First-principles data

| crystal | symmetry | functional | calculated band gap [eV] |
|---|---|---|---|
| CaBi2O5 | Pbca, No. 61 | HSE06 with spin-orbit coupling | 1.7 |
| CrVO2F6 | Cm, No. 8 | r2SCAN+rVV10 | 1.7 |
| Ta4BSe8 | R3m, No. 160 | DFT-HSE06 | 0.2 |
| CuCd16Ge8Si8P31 | P1, No. 1 | r2SCANh | 1.2 |